Task: estimate the r2SCAN+rVV10 result for the etch step CH3F(g) → CH3 (on 1 As) + F (on 1 Ga) (CH3F breaking its C-F bond) on bare In0.5Ga0.5As(110) (1.46 nm² cell) (remark: not checked against measurements; the alloy is an ordered stand-in).
Answer: reactant adsorption energy (negative if bound) -0.47 eV and ΔE (separated reactants → product) -1.53 eV

Q: What does r2SCAN with half a core hole give for an O atom (neighbours Zn at 1.94 Å (which has 4 O), In at 2.15 Å (6 O), Zn at 2.21 Å (5 O), In at 2.23 Å (5 O)) in amorphous In-Zn oxide (In:Zn = 2:1) (defect-free, quenched sample 4, 1 eV broadening, energy scale calibrated to ZnO's measured peak) (remark: such values missed their lab check; a learned potential made the glass)?
A: The rising-edge energy at 0.25 Mb in the O K-edge absorption spectrum is 531.27 eV, the absorption-weighted mean photon energy ⟨E⟩ at the O K edge from 528 to 548 eV is 538.48 eV, the O K-edge XANES peak energy (peak 1 of 4) is 533.1 eV, the energy of the 2nd of 4 peaks in the O K-edge XANES is 536.2 eV, the O K-edge absorption peak energy (3rd of 4 peaks) is 537.9 eV and the E$_{peak}$ (O K-edge XAS, peak 4 of 4) is 542.7 eV.

Task: estimate the r2SCAN+rVV10 result for zinc-blende Al$_{0.67}$Sc$_{0.33}$N co-doped with 4.17% Si on the cation sublattice and 4.17% C on the anion sublattice (no applied stress, one SQS realization with cell contents Al$_{30}$Sc$_{16}$Si$_2$C$_2$N$_{46}$).
Answer: effective coordination number (ECN) of N 3.8, average first-shell bond length of N 1.946 Å, effective coordination number (ECN) of C 3.8 and average first-shell bond length of C 1.930 Å

Task: estimate the HSE06 hybrid DFT result for an O atom (bonded to 3 Zr at 2.05 to 2.11 Å; 3.4 Å from the defect's centre; 4.9 Å into the amorphous ZrO2 from the interface) at interstitial H (charge +1; 4.1 Å into the amorphous ZrO2 from the interface) in a stack of a-ZrO$_2$/a-Al$_2$O$_3$ stack (remark: one small model of the interface).
Answer: ground-state intrinsic atomic orbital charge q$_{IAO}$ of O -0.77 e

Task: estimate the r2SCAN+rVV10 result for the etch step (*Ge)2(*GeH)Ge(OH) + H2O(g) + NH3(g) → (*Ge)(*GeH)Ge(OH)2 + *GeH + NH3(g) (H2O breaking the Ge-Ge back bond, with NH3 as the proton's relay) on Ge(100)(2×1) with two H atoms per dimer (one on each Ge) (A$_{cell}$ = 1.28 nm²) (remark: its k-points omit Γ, so the gap may be too wide).
Answer: E$_{HOMO}$ − E$_{vac}$ of the slab before reaction -4.93 eV, energy of the lowest unoccupied state of the initial slab, referenced to vacuum -3.55 eV and vacuum-referenced energy of the slab's highest occupied state after reaction and desorption of any volatile product -5.08 eV

Task: estimate the r2SCAN+rVV10 result for a Cl atom (bonded to Al of the surface) of reacted Si2Cl6 (split into Cl5Si2 (on Al) and Cl (on Al)) on bare Al(111) (coverage 0.91 per nm²) (remark: other products may be lower).
Answer: chlorine–aluminum bond distance to the surface 2.21 Å and z coordinate relative to the highest non-hydrogen atom of the slab without adsorbate 2.6 Å

Q: What does HSE06 hybrid DFT give for manganese in an interstitial position in 1T-HfS$_2$ in P$\bar{3}$m1, no. 164 (remark: a lower state may be missing; a further charge may be stable; this method missed its lab check)?
A: The highest stable charge state is 2 e and the minimum stable charge q$_{min}$ is 0.00 e.

Q: What does LAK on r2SCAN geometries give for an O atom (bonded to 2 Ga and 1 Zn; 2.47 Å from the defect) at an O vacancy holding two H (charge 0; as two H on metals; the missing O was bonded to 2 Ga and 1 Zn; nearest metals Ga at 1.8 Å, Ga at 1.9 Å, Zn at 2.4 Å, Zn at 2.6 Å and Ga at 3.4 Å) in amorphous Ga-Zn-O with Ga:Zn = 1:1 (remark: such values missed their lab check; a learned potential made the glass; includes a lasting rearrangement of the glass)?
A: The C_Q(¹⁷O) is 3.92 MHz.

Task: estimate the one-shot HSE06 on r2SCAN+rVV10 orbitals and geometries result for a freestanding GaN thin film with (0001) orientation and 10 cation layers derived from the wurtzite structure (P63mc) (2×2 periodicity, ion pairs adsorbed at 3 per 35 Å², OH⁻ on the positive side and H⁺ on the negative side) (remark: this method missed its lab check; sensitive to the arrangement of H; the k-mesh can miss a band edge).
Answer: bulk-referenced IP on the positive side of the polarization 5.87 eV

Task: estimate the DD-PBE0 on r2SCAN geometries result for a-SiO$_2$ of ordinary density, built by bond switching, containing one interstitial W atom (ε$_F$ = E$_g$/2, referenced to the VBM) (remark: not checked against measurements; the glass is a bond-switching model; no lower charge was tried).
Answer: preferred charge state 2 e

Q: What does HSE06 hybrid DFT give for S migration by the interstitial mechanism in zinc-blende AlAs in F-43m (path: the lowest for long-range travel, charge 0) (remark: not checked against measurements)?
A: The lowest principal value of the migration dipole tensor, P$_{saddle}$ − ⟨P$_{ground}$⟩ with the ground state averaged over its orientations (positive when it dilates the lattice) is -4.7 eV, the middle principal value of the elastic dipole difference between the transition state and the orientational average of the ground state, positive for expansion is 3.9 eV and the ΔP$_{max}$, largest principal elastic dipole of the transition state after subtracting the orientation-averaged ground-state dipole (positive for dilatation of the crystal) is 4.7 eV.

Task: estimate the rev-vdW-DF2 result for an ordered monolayer of the phosphonic acid C11H25O3P (R-PO(OH)2 → RPO3H* + ½ H2, R = undecyl) on (111) face of bare nickel (1-molecule cell, 3.85 molecules/nm²) (remark: this kind of calculation missed its lab check).
Answer: d$_{SAM}$ (top uncoated-surface atom to top adsorbate atom, excl. H) 12.3 Å

Q: What does harmonic transition-state theory on rev-vdW-DF2 give for the surface reaction (CH$_3$)$_3$CNH$_2$_ads → (CH$_3$)$_3$CNH_ads + H_ads on Mo(110) with 2.7 × 10¹⁴ cm⁻² of preadsorbed CH$_2$CHCH$_2$ (slab cell with a surface area of 1.12 nm²) (remark: this method missed its lab check on clean surfaces' barriers; the barrier may be too high, as the path starts above the reactants' lowest state; may be too fast, as any rise to the separated fragments isn't counted)?
A: The log10 k$_{fwd}$ (s⁻¹) at 200 °C is 5.5, the log10 k$_{fwd}$ (s⁻¹) at 300 °C is 6.8 and the log10 k$_{fwd}$ (s⁻¹) at 400 °C is 7.7.

Q: What does harmonic transition-state theory on r2SCAN+rVV10//rev-vdW-DF2 give for the dissociation of SiCl$_4$* into SiCl$_3$* and Cl* on the Si-terminated (112) surface of tetragonal MoSi$_2$ precovered with 16.9 Si/nm² (slab cell with a surface area of 1.24 nm²) (remark: the same calculation in rev-vdW-DF2 missed its lab check on clean surfaces' barriers; the surface itself rearranges; the layer rearranges into a lower form than its reference; the layer has a lower arrangement that the search missed; counts from the reactant's rearranged layer; DFT didn't follow the whole path; may be too fast, as any rise to the separated fragments isn't counted)?
A: The log10 k$_{fwd}$ (s⁻¹) at 200 °C is 7.2, the log10 k$_{fwd}$ (s⁻¹) at 300 °C is 8.1 and the log10 k$_{fwd}$ (s⁻¹) at 400 °C is 8.7.

Q: What does r2SCAN on HSE06 geometries give for an indium-on-zirconium substitution in baddeleyite (ZrO$_2$) (charge +1, spin 1, about C1 symmetry, nucleus: Zr with 7 O at 2.08 to 2.21 Å, 3.75 Å from the atom with the most spin) (remark: a lower, rearranged state exists)?
A: The ⁹¹Zr quadrupole coupling constant C$_Q$ is -34.1 MHz and the N↑ − N↓ in the atom's Voronoi cell is -0.019 electrons.

Task: estimate the ωB97M-V//r2SCAN+rVV10 result for the ligand transfer F* + Al(CH3)3 → CH3* + AlF(CH3)2, which hands CH3 to a top La atom (originally bonded to 9 F; already with 2 CH3 in place of as many F) on LaF3(0001) (1.33 nm² cell) (remark: not checked against measurements).
Answer: adsorption energy before reaction (negative if bound) -1.58 eV and ΔE$_{rxn}$ (separated reactants → adsorbed products, before desorption) -0.28 eV